DFT-PBE gives rhombohedral NiPtHf2Ge2(11-20) surface [R3m] (4.2-Å-thick slab) (remark: doubtful: it includes the strain energy of another functional's geometry) a specific surface energy of 1.8 J/m^2. MACE-MPA-0 (machine-learned potential) predicts that orthorhombic ordered Mg0.25Cd0.75O(010) surface [Amm2] (13.0-Å-thick slab) has a specific surface energy of 0.7 J/m^2. PET-OMAD-S (machine-learned potential) predicts that rhombohedral ordered AlP0.5As0.25Sb0.25(11-20) surface [R3m] (4.0-Å-thick slab) has a specific surface energy of 0.7 J/m^2. DFT-PBE gives orthorhombic ordered Sn0.5Ge0.5O2(010) surface [Cmmm] (6.6-Å-thick slab) a specific surface energy of 0.8 J/m^2. EAM (force field) gives δ-Ni2Al3(0001) surface (4.9-Å-thick slab) a specific surface energy of 1.4 J/m^2. DFT-PBEsol gives trigonal Ga2NAs(11-20) surface [P3m1] (5.4-Å-thick slab) a specific surface energy of 0.4 J/m^2. PBE+D3(BJ) gives orthorhombic ordered Ga0.5Al0.5N(100) surface [Pmn2_1] (4.7-Å-thick slab) (remark: doubtful: it includes the strain energy of another functional's geometry) a specific surface energy of 2.5 J/m^2. RPBE predicts that hexagonal ordered Mg0.75Cd0.25(0001) surface [P6_3/mmc] (10.2-Å-thick slab) has a specific surface energy of 0.6 J/m^2.